First-principles data

| formula | symmetry | case | method | remark | result |
|---|---|---|---|---|---|
| rhombohedral Sn6AuNi | R-3, #148 | - | SevenNet-0 (machine-learned potential) | - | bulk modulus B0 58 GPa |
| GeBi6Te10 | R-3m | -2.4% biaxial strain in the (0001) plane | PET-MAD-S 1.6+D3(BJ) (machine-learned potential) | - | volume 33.0 A^3/atom |
| orthorhombic InAu6Ge | Fmmm, #69 | - | DFT (PBEsol) | - | volume 18.0 A^3/atom |
| Al2SSe2 | I41md | at 1 GPa | DFT (r2SCAN) | - | effective mass of electrons 0.40 m_0 |
| SmYCo | Immm | +1% biaxial strain in the (100) plane | PBEsol+DMFT | - | largest local d moment surviving at long times in the paramagnet 0.172 μ_B; largest equal-time local magnetic moment of any d shell 1.424 μ_B; quasiparticle mass enhancement 1.158 |
| thoreaulite (SnTa2O6) | - | uniaxial [010] strain of +1% | hybrid DFT (HSE06) | - | calculated min. direct gap 3.169 eV; elastic strain energy 0.635 meV atom⁻¹; uniaxial stress (+ tensile, − compressive) 1.578 GPa |
| AgCo4Ni3 | P3m1 | - | DFT (LDA) | doubtful: it includes the strain energy of another functional's geometry | formation energy 0.16 eV/atom |
| Cr2BiTe6 | P-31m | spins ferromagnetic | DFT (r2SCAN) | doubtful: it includes the strain energy of another functional's geometry | formation energy -0.24 eV/atom |